First-principles data

tetragonal ordered Ge₀.₂₅Si₀.₇₅ (P4̄m2), Ge-site Er, an ordered alloy | DFT-HSE06 (remark: this charge state isn't settled) | d_min(Er–Si), q = +1 2.69 Å | off-center displacement of Er (charge state +1) 0.93 Å | d_min(Er–Si), q = 0 2.73 Å | off-center displacement of Er (charge state 0) 0.84 Å | d_min(Er–Si), q = -1 2.76 Å | off-center displacement of Er (charge state -1) 0.93 Å
zinc-blende GeSi (F-43m), Er on Ge's site | DFT-HSE06 | d_min(Er–Si), q = +1 2.68 Å | off-center displacement of Er (charge state +1) 1.03 Å | d_min(Er–Si), q = 0 2.71 Å | off-center displacement of Er (charge state 0) 1.06 Å | d_min(Er–Si), q = -1 2.74 Å | off-center displacement of Er (charge state -1) 1.05 Å